Task: estimate the DFT-r2SCAN result for the (112) surface of Sc7Pd40AlSn8 (I4/mmm).
Answer: surface energy γ 1.6 J/m^2

Q: What does DFT-r2SCAN give for ordered Ta$_{0.4}$Nb$_{0.6}$Re (111) (P4/mmm)?
A: The surface energy γ is 3.4 J/m^2.

Task: estimate the DFT-r2SCAN result for MgMo$_9$Zn$_7$Al$_{18}$Ge (100) (P1).
Answer: surface energy γ 1.5 J/m^2

Q: What does DFT-r2SCAN give for Li$_3$Ta$_8$Ir$_8$Al$_3$Sn$_5$ (100) (Pmm2)?
A: The surface energy γ is 2.5 J/m^2.

Q: What does DFT-r2SCAN give for Zn$_6$O$_5$F$_2$ (001) (I$\bar{4}$m2)?
A: The surface energy γ is 0.1 J/m^2.

Task: estimate the DFT-r2SCAN result for SrNbON (10$\bar{1}$1) (P6$_3$mc) (remark: may be polar).
Answer: surface energy γ 1.2 J/m^2

Q: What does r2SCAN+rVV10 give for the (001) surface of Cd14SnTe16 (P-42m)?
A: The surface energy γ is 0.5 J/m^2.

Task: estimate the r2SCAN+rVV10 result for Sr$_3$Sn$_4$Se (001) (I4/mcm).
Answer: surface energy γ 0.7 J/m^2

Task: estimate the DFT-r2SCAN result for the (010) surface of Ca2BCN (Cmcm).
Answer: surface energy γ 0.9 J/m^2

Q: What does DFT-r2SCAN give for Fe$_8$Ga (10$\bar{1}$3) (P$\bar{3}$m1)?
A: The surface energy γ is 2.4 J/m^2.

Task: estimate the DFT-r2SCAN result for Zn$_4$Ti$_3$Ge$_3$O$_{16}$ (001) (P$\bar{1}$).
Answer: surface energy γ 1.8 J/m^2

Task: estimate the DFT-r2SCAN result for Sr$_3$Mg$_3$Sb$_4$ (411) (I$\bar{4}$3d) (remark: perhaps lowered by a distortion).
Answer: surface energy γ 0.4 J/m^2

As measured, SiC (hexagonal, P63mc) has a mean surface energy of 3 J/m².
Q: What does DFT-r2SCAN give for 3C-SiC (100) (F$\bar{4}$3m) (remark: may be polar)?
A: The surface energy γ is 3.6 J/m^2.

Task: estimate the DFT-r2SCAN result for Dy$_2$Hf$_2$O$_7$ (110) (Fd$\bar{3}$m).
Answer: surface energy γ 1.5 J/m^2

Q: What does DFT-r2SCAN give for HfTi$_2$N$_3$ (100) (Cmcm)?
A: The surface energy γ is 1.6 J/m^2.

Task: estimate the DFT-r2SCAN result for Ti$_2$BN (20$\bar{3}$) (P2$_1$/m).
Answer: surface energy γ 2.2 J/m^2

Task: estimate the r2SCAN+rVV10 result for Ta$_{14}$S$_{29}$ (111) (P1).
Answer: surface energy γ 0.7 J/m^2

Task: estimate the DFT-r2SCAN result for BaPbGaTaO$_6$ (100) (F$\bar{4}$3m).
Answer: surface energy γ 1.0 J/m^2

Q: What does DFT-r2SCAN give for RhIrCu$_2$ (103) (P4mm)?
A: The surface energy γ is 2.1 J/m^2.

Task: estimate the DFT-r2SCAN result for Co$_6$Pt$_2$Si (001) (Cmcm).
Answer: surface energy γ 1.8 J/m^2

Task: estimate the DFT-r2SCAN result for Ti$_7$CdB$_{12}$Sb (0001) (P3m1).
Answer: surface energy γ 0.3 J/m^2

Q: What does r2SCAN+rVV10 give for the (110) surface of BeTe (P42/mnm)?
A: The surface energy γ is 0.5 J/m^2.

Task: estimate the r2SCAN+rVV10 result for NaTaN$_2$ (001) (Pmmn).
Answer: surface energy γ 0.8 J/m^2

Q: What does r2SCAN+rVV10 give for LaI$_2$Cl (001) (P2$_1$/m)?
A: The surface energy γ is 0.2 J/m^2.

Task: estimate the DFT-r2SCAN result for LiY$_2$AsO$_6$ (011) (P2$_1$/c).
Answer: surface energy γ 1.3 J/m^2

Task: estimate the DFT-r2SCAN result for LiMgVO$_4$ (110) (I$\bar{4}$) (remark: may be polar).
Answer: surface energy γ 1.8 J/m^2

Task: estimate the DFT-PBEsol result for Ni$_2$PtN (021) (Cmcm) (non-spin-polarized).
Answer: surface energy γ 0.7 J/m^2

Q: What does r2SCAN+rVV10 give for the (31-1) surface of Ti5Ru10Sn2Si3 (C2/m) (remark: may be polar)?
A: The surface energy γ is 3.0 J/m^2.

Q: What does r2SCAN+rVV10 give for In2AuPdRh(115) (Amm2, No. 38)?
A: The surface energy γ is 1.2 J/m^2.

Q: What does r2SCAN+rVV10 give for the (21-30) surface of wurtzite ZnS (P63mc)?
A: The surface energy γ is 0.7 J/m^2.

Task: estimate the DFT-r2SCAN result for ordered Ba$_6$Zn$_6$Zr$_{0.5}$Ti$_{0.5}$S$_{14}$ (100) (I4/m).
Answer: surface energy γ 0.6 J/m^2

Q: What does DFT (LDA) give for Mg$_3$Cu$_2$ (110) (P4$_1$32)?
A: The surface energy γ is 1.1 J/m^2.